Calculated properties

Compound	Symmetry	Theory	Calculated minimum vertical gap between the valence and conduction bands [eV]
Sr2GeO3	Pnma, orthorhombic	DFT (r2SCAN)	3.25